At the DFT (PBEsol) level, MgS3Se2Zn4 (space group R3m) shows a volume of 21.1 Å³/atom.
According to DFT-LDA, C7H5N3S6 (space group P-1) has a volume of 12.4 Å³/atom.